DFT results

According to r2SCAN+rVV10, SnF4 (I4/mmm) has a bulk over shear modulus of 1.41, a longitudinal sound speed of 4.90 km/s, a transverse sound speed of 2.96 km/s, a mean sound speed of 3.27 km/s, a Debye temperature of 418 K and a minimum lattice thermal conductivity of 1.1 W/(m K).

According to DFT (r2SCAN), Sc2Pt3Ge2 (Pbam) (remark: metallic, and in good metals electrons carry most of the heat) has a bulk over shear modulus of 2.05, a longitudinal sound speed of 4.85 km/s, a transverse sound speed of 2.63 km/s, a mean sound speed of 2.94 km/s, a Debye temperature of 342 K and a minimum lattice thermal conductivity of 0.86 W/(m K).

At the DFT (r2SCAN) level, Fe2Ni5Ga (Fmmm) (remark: metallic, and in good metals electrons carry most of the heat) shows a bulk over shear modulus of 2.34, a longitudinal sound speed of 5.91 km/s, a transverse sound speed of 3.08 km/s, a mean sound speed of 3.45 km/s, a Debye temperature of 460 K and a minimum lattice thermal conductivity of 1.3 W/(m K).

According to DFT (r2SCAN), Nb2CuC (P63/mmc) (remark: metallic, and in good metals electrons carry most of the heat) has a bulk over shear modulus of 3.86, a longitudinal sound speed of 5.73 km/s, a transverse sound speed of 2.52 km/s, a mean sound speed of 2.84 km/s, a Debye temperature of 351 K and a minimum lattice thermal conductivity of 1.0 W/(m K).

At the r2SCAN+rVV10 level, RhVSe4 (Cm) shows a bulk over shear modulus of 1.86, a longitudinal sound speed of 3.48 km/s, a transverse sound speed of 1.94 km/s, a mean sound speed of 2.16 km/s, a Debye temperature of 237 K and a minimum lattice thermal conductivity of 0.55 W/(m K).

At the DFT (r2SCAN) level, Ba2Ga3Ge5 (P-4m2) (remark: metallic, and in good metals electrons carry most of the heat) shows a bulk over shear modulus of 2.07, a longitudinal sound speed of 3.85 km/s, a transverse sound speed of 2.08 km/s, a mean sound speed of 2.33 km/s, a Debye temperature of 243 K and a minimum lattice thermal conductivity of 0.55 W/(m K).

At the DFT (r2SCAN) level, Sc2ZrZn6 (P6/mmm) (remark: metallic, and in good metals electrons carry most of the heat) shows a bulk over shear modulus of 1.46, a longitudinal sound speed of 5.41 km/s, a transverse sound speed of 3.24 km/s, a mean sound speed of 3.58 km/s, a Debye temperature of 414 K and a minimum lattice thermal conductivity of 1.0 W/(m K).

According to DFT (r2SCAN), Mn2AlSi (Pmmm) (remark: metallic, and in good metals electrons carry most of the heat) has a bulk over shear modulus of 1.36, a longitudinal sound speed of 6.56 km/s, a transverse sound speed of 4.00 km/s, a mean sound speed of 4.41 km/s, a Debye temperature of 559 K and a minimum lattice thermal conductivity of 1.5 W/(m K).

At the r2SCAN+rVV10 level, Lu2CCl2 (R-3m) shows a bulk over shear modulus of 1.56, a longitudinal sound speed of 3.44 km/s, a transverse sound speed of 2.02 km/s, a mean sound speed of 2.24 km/s, a Debye temperature of 246 K and a minimum lattice thermal conductivity of 0.56 W/(m K).

According to DFT (r2SCAN), K2SrNb6Cl18 (R-3) has a bulk over shear modulus of 1.80, a longitudinal sound speed of 3.48 km/s, a transverse sound speed of 1.97 km/s, a mean sound speed of 2.19 km/s, a Debye temperature of 224 K and a minimum lattice thermal conductivity of 0.49 W/(m K).

At the DFT (r2SCAN) level, Mg2Al (P-62m) (remark: metallic, and in good metals electrons carry most of the heat) shows a bulk over shear modulus of 2.13, a longitudinal sound speed of 6.34 km/s, a transverse sound speed of 3.41 km/s, a mean sound speed of 3.81 km/s, a Debye temperature of 415 K and a minimum lattice thermal conductivity of 0.98 W/(m K).

According to DFT (r2SCAN), MgZrRuIr (F-43m) (remark: metallic, and in good metals electrons carry most of the heat) has a bulk over shear modulus of 2.20, a longitudinal sound speed of 5.21 km/s, a transverse sound speed of 2.77 km/s, a mean sound speed of 3.10 km/s, a Debye temperature of 365 K and a minimum lattice thermal conductivity of 0.94 W/(m K).

According to DFT (r2SCAN), Ti2Al6Si (C2/m) (remark: metallic, and in good metals electrons carry most of the heat) has a bulk over shear modulus of 1.60, a longitudinal sound speed of 7.71 km/s, a transverse sound speed of 4.51 km/s, a mean sound speed of 5.00 km/s, a Debye temperature of 596 K and a minimum lattice thermal conductivity of 1.5 W/(m K).

According to DFT (r2SCAN), Ni5Si2 (Cccm) (remark: metallic, and in good metals electrons carry most of the heat) has a bulk over shear modulus of 3.53, a longitudinal sound speed of 6.29 km/s, a transverse sound speed of 2.85 km/s, a mean sound speed of 3.21 km/s, a Debye temperature of 433 K and a minimum lattice thermal conductivity of 1.4 W/(m K).

According to r2SCAN+rVV10, BaGaBi2 (C2/c) (remark: metallic, and in good metals electrons carry most of the heat) has a bulk over shear modulus of 2.06, a longitudinal sound speed of 2.63 km/s, a transverse sound speed of 1.43 km/s, a mean sound speed of 1.59 km/s, a Debye temperature of 148 K and a minimum lattice thermal conductivity of 0.30 W/(m K).

According to r2SCAN+rVV10, CaSc4Sb5 (Immm) (remark: metallic, and in good metals electrons carry most of the heat) has a bulk over shear modulus of 2.02, a longitudinal sound speed of 4.52 km/s, a transverse sound speed of 2.47 km/s, a mean sound speed of 2.75 km/s, a Debye temperature of 276 K and a minimum lattice thermal conductivity of 0.59 W/(m K).